{"compound": "Cl on O's site in amorphous In-Ga-Zn oxide (In:Ga:Zn = 4:2:3)", "system": "at an O site originally bonded to In at 2.07 Å, In at 2.10 Å, In at 2.17 Å", "method": "HSE06 (relaxed in HSE06)", "remark": "a learned potential made the glass; not checked against measurements; one site in one model", "Fermi level, counted upwards from the conduction band minimum, at which the ion takes two electrons and parts into a neutral O vacancy and a distant ion (charge +1) [eV]": 0.70}
{"compound": "CdTe", "system": "Ni_Cd center, net spin 2 μB at charge 0 and 1 μB at charge -1", "method": "r2SCAN meta-GGA", "remark": "such barriers missed their lab check, and real ones can be far lower", "classical barrier to electron trapping by the defect in charge state 0, from configuration-coordinate curves [eV]": 0.00, "electron capture barrier from Marcus theory (initial charge state 0) [eV]": 0.00, "Marcus barrier for hole capture in charge state -1 [eV]": 1.16}
{"compound": "Q³ α-cristobalite SiO2(101) surface (4.9 SiOH nm⁻²)", "system": "band of the Hf-Cl stretch of Cl bonded to Hf (mixed with the Hf-O stretch of OH bonded to Hf and Sn; one mode per cell) at the reacting site after the step Sn-O-H* + HfCl4 → Sn-O-HfCl3* + HCl (earlier: SnCl4 binds at O-H and loses Cl as HCl, then H2O replaces the grafted group's Cl with OH, releasing HCl (three times)), 1.6 nm² cell", "method": "DFT (PBEsol)", "remark": "the product may have lower forms", "bond length averaged over the stretching bonds [Å]": 2.312}
{"compound": "O interstitial near the o-Hf0.5Zr0.5O2(100)/a-SiO2 interface", "system": "3.0 Å into the orthorhombic Hf0.5Zr0.5O2 from interface 2, bonded to 1 Hf + 2 Zr at charge +1, bonded to 1 Hf + 2 Zr at charge -2", "method": "HISS", "remark": "one site in one model; includes a wider rearrangement of the stack; the defect moves or rebonds away from this site; its depth differs with its charge; the same calculation in HSE06 missed its lab check", "defect charge transition energy (+1/0) above the valence band edge of orthorhombic Hf0.5Zr0.5O2 [eV]": 1.87}
{"compound": "gaseous CrO2F", "system": "name: fluorodioxochromium", "method": "binary-encounter-Bethe (BEB) theory on G0W0 levels//ωB97X-D3(BJ)", "remark": "not checked against measurements", "k_iz (Maxwellian, T_e = 2 eV) [m³/s]": 4.7e-17, "k_iz (Maxwellian, T_e = 3 eV) [m³/s]": 6e-16, "k_iz (Maxwellian, T_e = 5 eV) [m³/s]": 5.5e-15, "k_iz (Maxwellian, T_e = 10 eV) [m³/s]": 3.7e-14}
{"compound": "AsGa", "system": "N_As–Si_As center, charge -1, Cs symmetry, local vibrational mode: the 4th highest of 6", "method": "r2SCAN meta-GGA", "fraction of the mode's kinetic energy localized on the defect's Si atom": 0.79, "kinetic energy fraction of the mode localized on the larger contributor of the 2 Ga neighbors at 2.37 Å from the defect Si": 0.10, "fraction of the mode's kinetic energy on a Ga atom 2.37 Å from the defect's Si atom (smaller fraction of 2 such atoms)": 0.10, "angular deviation from ⟨110⟩ of the motion of the silicon atom in the defect [deg]": 0}
{"compound": "(V_O + F) complex near the SiO2/4H-SiC interface, polar faces", "system": "0.7 Å into the amorphous SiO2 from interface 2, the C face, (000-1), of 4H-SiC against SiO2", "method": "r2SCAN meta-GGA", "remark": "one site in one model; its depth differs with its charge; not checked against measurements", "binding energy of F (positive for bound) referenced to the F interstitial 7.3 Å deep in 4H-SiC, E_F at the valence-band maximum of 4H-SiC [eV]": 4.89, "dissociation energy to interstitial F 7.3 Å inside the 4H-SiC, Fermi level at the middle of the 4H-SiC band gap [eV]": 4.97, "energy to release F into an interstitial site 7.3 Å into 4H-SiC, Fermi level at the 4H-SiC conduction-band minimum [eV]": 4.87}
{"compound": "GaInO4Zn", "space_group": "No. 10", "system": "Hf_In–V_Ga center, with its cations ordered, on the In site with 6 O neighbours at a mean 2.19 Å, net spin 1 μB at charge +1 and 2 μB at charge 0, in a metastable form at charge +1", "method": "HISS + one-dimensional multiphonon theory with HSE06 coupling", "remark": "may be a broken-symmetry spin state; one charge is never the lowest (negative U); the carrier changes its orbital on the way; from an extrapolated curve; near or past the s-wave limit, so it only shows fast capture; such values missed their lab check badly, and real capture can be far faster", "hole-capture cross section of the 0 charge state at 300 K, direct multiphonon process [cm²]": 9.2e-15}
{"compound": "product complex for the gas-phase silylation reaction Al(CH3)3 + Si2Cl6 → Al(SiCl3)(CH3)2 + SiCl3CH3", "system": "singlet", "method": "PBE0-D3(BJ)//ωB97X-D3(BJ)", "remark": "not checked against measurements", "enthalpy at 298 K with respect to the infinitely separated reactants [kJ/mol]": -79.7}
{"compound": "clean (111) surface of palladium", "system": "C atom (in C2H5; bonded to 2 H and C, and to Pd of the surface; one of 2 alike) of reacted AlEt3 (split into C2H5Al (on Pd) and 2 × C2H5 (on Pd)), coverage 0.95 per nm²", "method": "r2SCAN ΔSCF on r2SCAN+rVV10 geometries", "remark": "not checked against measurements; other products may be lower", "core-level C 1s binding-energy shift (relative to C bonded to 2 H, C and Al in gaseous AlEt3, after adding the adsorbate-free surface's work function) [eV]": -0.90, "initial-state part of the C 1s shift (relative to C bonded to 2 H, C and Al in gaseous AlEt3, after adding the adsorbate-free surface's work function) [eV]": 2.29, "final-state (screening) part of the C 1s shift (relative to C bonded to 2 H, C and Al in gaseous AlEt3, after adding the adsorbate-free surface's work function) [eV]": -3.19}
{"compound": "antipolar orthorhombic (Pbca) Hf0.5Zr0.5O2 with Ba on 6.25% of the cation sites and compensating vacancies on 3.12% of the O sites", "system": "clamped to the polar phase's (001) plane at -2% biaxial strain, in its own lowest orientation, one quasi-random Hf15Zr15Ba2O62 cell", "method": "r2SCAN+rVV10", "effective coordination of O atoms": 3.2, "average bond length of O [Å]": 2.133}
{"compound": "Pd2Si", "space_group": "P-62m", "system": "Ge on Si's site, the lowest of the inequivalent sites", "method": "PBEsol on r2SCAN geometries", "remark": "not checked against measurements", "solution energy of Ge relative to bulk Ge and bulk Si [eV]": 0.46}
{"compound": "cleavage of one Mo–(CH3)3CN bond in adsorbed Mo((CH3)3CN)2(N(CH3)2)2 to give Mo((CH3)3CN)(N(CH3)2)2* + (CH3)3CN* on the Mo(110) slab precovered by 4.6 CO species per nm²", "system": "1.75 nm² cell", "method": "harmonic transition-state theory on r2SCAN+rVV10//rev-vdW-DF2", "remark": "the same calculation in rev-vdW-DF2 missed its lab check on clean surfaces' barriers; may be too fast, as any rise to the separated fragments isn't counted", "log10 k_f(200 °C) in s⁻¹": 6.1, "log10 k_f(300 °C) in s⁻¹": 7.3, "log10 k_f(400 °C) in s⁻¹": 8.2}
{"compound": "hexagonal La2O3", "space_group": "P-3m1", "system": "Al on La's site, charge -1, Cs but nearly C3v symmetry, local vibrational mode: the 3rd highest of 4, mostly of atoms other than the defect's Al", "method": "r2SCAN meta-GGA", "modal KE fraction (O neighbour, 1.81 Å from defect Al)": 0.33, "highest single-atom kinetic energy fraction of the mode among 3 O neighbors at 1.79 Å from the defect Al atom": 0.28, "fraction of the mode's kinetic energy on an O atom 1.79 Å from the defect's Al (2nd largest fraction among 3 such atoms)": 0.21, "mode kinetic energy fraction on O at 1.79 Å from the defect Al atom (3rd highest value among 3 such neighbors)": 0.11, "fraction of the mode's kinetic energy localized on the defect's Al atom": 0.04}
{"compound": "clean (100) surface of MgO", "system": "surface Mg atom (bonded to 5 O, and to F of the adsorbate; level with the adsorbate-free surface's top heavy atom) beside intact adsorbed XeF2, coverage 0.71 per nm²", "method": "PBEsol ΔSCF on r2SCAN+rVV10 geometries", "remark": "its lab check passed, but had no case like this; its calibration, in a metal, may not carry over; at best metastable, as a reacted form is lower", "BE(Mg 2p3/2) relative to E_vac of the surface prior to adsorption (single-line experimental calibration) [eV]": 53.55}
{"compound": "one Mn adatom at the A step of Re(0001), the step with a square microfacet", "method": "transition-state theory on RPBE with r2SCAN+rVV10's prefactor", "remark": "the same calculation in r2SCAN+rVV10 missed its lab check on barriers; functionals disagree on its spin", "k_hop,down per path (T = 25 °C) [s⁻¹]": 8.4e+06, "k_hop,down per path (T = 100 °C) [s⁻¹]": 9.2e+07, "k_hop,down per path (T = 250 °C) [s⁻¹]": 1.4e+09, "k_hop,down per path (T = 400 °C) [s⁻¹]": 6.4e+09}
{"compound": "added fluorine atom in amorphous Ru72B28", "system": "mean over cells, without zero-point energy", "method": "PBEsol on rescaled r2SCAN geometries", "remark": "not checked against measurements; a most stable site has a host atom moved to another place, and a lower one may have been missed; a site's energy may be too low, if the glass itself settled; for H in metallic glasses such barriers are mostly above the measured ones; a learned potential made the glass", "diffusivity activation energy (E_a) [eV]": 2.02}
{"compound": "YF3(010) with one added YF3 unit", "system": "reaction YCl2* + F* + SiCl4(g) → YCl3* + SiFCl3(g) at the added Y atom (originally bonded to 6 F), 1.66 nm² cell", "method": "HSE06-D3(BJ)//r2SCAN+rVV10", "remark": "not checked against measurements; a state may be metastable", "ΔE_uptake of the ligand [eV]": -0.29}
{"compound": "Tl-doped GaP (F-43m, 7.7×10²⁰ cm⁻³, 3.12% of Ga sites substituted)", "system": "periodic array of neutral dopants, at the undoped r2SCAN lattice, no spin-orbit coupling", "method": "r2SCAN meta-GGA", "remark": "the same calculation in HSE06 missed its lab check", "calculated change in E_g with doping (host-like valence edge to host-like conduction edge) [eV]": -0.035}
{"compound": "bilayer of MoSSe (S-Mo-Se from the bottom) on MoSSe (Se-Mo-S from the bottom) in AbA AbA stacking", "system": "under a vertical pressure of 4 GPa, sites lettered from the bottom, anions in capitals", "method": "DFT-LDA", "remark": "not checked against measurements", "stacking energy (enthalpy) relative to AbA BcB [meV per unit cell]": 229.96, "interlayer spacing d (between the facing atomic planes) [Å]": 3.225}
{"compound": "GaN(0001) with 0.75 ML Cl (relative to top-layer Ga)", "system": "etch step *GaCl2 + *N + HF(g) + H2O(g) → *GaCl2-F + *N-H + H2O(g), where F is shared with Ga (HF splitting its H-F bond over GaCl2 and N, with H2O as the proton's relay), 1.05 nm² cell", "method": "rev-vdW-DF2//r2SCAN+rVV10", "remark": "not checked against measurements; other bonds change too; the polar slab has an unscreened field; the product isn't quite the equation's", "ΔE_rxn (separated reactants → separated products) [eV]": 0.58, "reaction energy from the separated reactants to the adsorbed products, before desorption [eV]": -0.17, "E_des(product) [eV]": 0.75}
{"compound": "one-third dissociated H2S monolayer on zinc-blende ZnS(110) (one molecule per surface Zn, fragments SH and H)", "system": "band of the bend of SH bonded to three Zn (the higher in wavenumber of 2 such; one mode per cell) at the reacting site after the step S-H* + HfCl4 → S-HfCl3* + HCl, 1.2 nm² cell", "method": "r2SCAN+rVV10", "remark": "not checked against measurements; the product may have lower forms", "infrared intensity per cell for polarization perpendicular to the surface [km/mol]": 1.3}
{"compound": "the gas-phase dissociative ionization e⁻ + Ti(OMe)4 → Ti(OMe)3⁺ + OCH3 + 2 e⁻", "method": "CCSD(T)//ωB97X-D3(BJ)", "remark": "not checked against measurements", "0 K thermochemical threshold energy [eV]": 10.72}
{"compound": "the gas-phase protolysis Ti(N(CH3)2)3Cp + HI → Ti(N(CH3)2)3I + CpH", "method": "PBE0-D3(BJ)//ωB97X-D3(BJ)", "remark": "the same calculation in ωB97M-V missed its lab check on transition metals' reaction enthalpies", "ΔH of reaction at 298 K [kJ/mol]": -55.0}
{"compound": "a-GaZnO (Ga:Zn = 2:1)", "system": "Ga atom (bonded to 4 O; 2.13 Å from the defect) at an O vacancy holding one H (charge +1; as H on metal; the missing O was bonded to 2 Ga and 1 Zn; nearest metals Ga at 1.6 Å, Zn at 1.9 Å, Ga at 2.1 Å, Zn at 3.4 Å and Zn at 3.7 Å)", "method": "r2SCAN meta-GGA", "remark": "such values missed their lab check; a learned potential made the glass", "quadrupole interaction constant C_Q of the ⁷¹Ga nucleus [MHz]": 20.7, "asymmetry η_Q of the quadrupole coupling tensor": 0.44}
{"compound": "added oxygen atom in amorphous Cu50Zr50", "system": "in one cell, at the most stable site, with nearby atoms Zr 2.18, Zr 2.23, Zr 2.28, Zr 2.34, Zr 2.36, Zr 2.49 Å away", "method": "r2SCAN meta-GGA", "remark": "a learned potential made the glass", "net Bader charge of the oxygen atom [e]": -1.48, "approximate partial atomic volume of oxygen [Å^3]": 0.8, "maximum host-atom displacement (Zr atom) [Å]": 0.33}
{"compound": "ZnTe", "space_group": "F-43m", "system": "Ti on Zn's site, in its lowest form at each charge", "method": "HSE06 hybrid DFT", "remark": "not checked against measurements", "ΔE_f (q = 0) at a hydrostatic volume change ΔV/V_0 = -1.5% [meV]": 50, "ΔE_f (q = 0) at a hydrostatic volume change ΔV/V_0 = +1.5% [meV]": -48, "formation energy relative to the unstrained crystal at -2% biaxial strain in the (001) plane, most stable orientation, defect charge 0 [meV]": 55, "formation energy relative to the unstrained crystal at +2% biaxial strain in the (001) plane, most stable orientation, defect charge 0 [meV]": -65, "ΔE_form (-1% strain, uniaxial stress ∥ [110], q = 0, most stable orientation) [meV]": 14, "ΔE_form (+1% strain, uniaxial stress ∥ [110], q = 0, most stable orientation) [meV]": -16}
{"compound": "hydroxylated (001) surface of monoclinic HfO2 with 7.6 bridging OH groups per nm²", "system": "surface Hf atom (bonded to 6 O, and to O of the adsorbate; 1.2 Å below the adsorbate-free surface's top heavy atom) beside intact adsorbed N2O, coverage 0.95 per nm²", "method": "HSE06 ΔSCF on r2SCAN+rVV10 geometries", "remark": "its lab check passed, but had no case like this; less sure for a transition metal in a compound", "Hf 4f7/2 relative binding energy (substrate line set to zero) [eV]": 0.08}
{"compound": "clean Si(001)-2×1", "system": "band of the rock of GeH2 bonded to Ge (mixed with the wag of H bonded to Ge and Si; rock of GeH2 bonded to two Ge; one mode per cell) at the reacting site after the step Ge2H6(g) → Ge2H5* + H* (at the two atoms of one dimer (bare Ge and bare Ge)), 2.4 nm² cell", "method": "DFT (PBEsol)", "remark": "not checked against measurements; the product may have lower forms; rough, from few k-points", "in-plane infrared intensity I_x + I_y per cell [km/mol]": 86}
{"compound": "otherwise clean Si0.5Ge0.5(001)-2×1, strained to the lattice of Si (−2.0%)", "system": "reaction SiHCl* → SiCl* + H* (decomposition of an adsorbed fragment; the group's H moves to a surface Si atom that is two bonds from its site) bridging the two atoms of one dimer (Si and Si), 2.36 nm² cell", "method": "HSE06-D3(BJ)//r2SCAN+rVV10", "remark": "not checked against measurements; one random arrangement of the alloy", "ΔE_rxn [eV]": 0.22}
{"compound": "C", "space_group": "Fd-3m", "system": "Mg on C's site next to S on C's site, charge +1, spin 1/2, about C3v symmetry, nucleus: C with 3 C at 1.47 to 1.59 Å and 1 Mg at 1.82 Å, with the most spin, mean of 3 alike", "method": "PBEsol on HSE06 geometries", "¹³C Fermi contact term a [MHz]": 21.4, "dipolar part of the ¹³C hyperfine interaction, (A∥ − A_iso)/2 [MHz]": 18.2, "spin-up minus spin-down electron count in the atom's Voronoi cell [electrons]": 0.150}
{"compound": "arsenic vacancy with an added hydrogen atom near the interface of Al2O3 deposited on cation-terminated In0.5Ga0.5As(001)", "system": "2.0 Å into the In0.5Ga0.5As from interface 1, the upper cation-terminated (001) face of In0.5Ga0.5As against Al2O3", "method": "HISS", "remark": "one site in one model; a metastable level in HSE06; the passivant doesn't stay bonded at the defect; includes a wider rearrangement of the stack; the same calculation in HSE06 missed its lab check", "E_t − E_v (-1/-2), In0.5Ga0.5As [eV]": 0.75}